When Hf2ON2 (P1) is calculated with r²SCAN, the electron m* at 18° relative to [101] is 0.64 m_e, the me* (22° from [100]) is 0.67 m_e and the electron effective mass at 17° from the normal to the ac plane is 0.73 m_e.